First-principles data

* IrAl (CsCl prototype), Σ5 (310)[001] symmetric tilt GB, Cl on Ir site, one solute atom per 0.85 nm²: r2SCAN meta-GGA (remark: not checked against measurements) energy change on moving the solute from a substitutional site in bulk IrAl to the most stable segregation site -2.25 eV